Q: What does RPBE at r²SCAN's lattice give for the (Ti_Hf + P_Si) complex in Hf1 O4 Si1 [I41/amd, #141] (Cs geometry, charge q = -1)?
A: The mean P–O distance (defect P to 4 O neighbours) is 1.547 angstrom.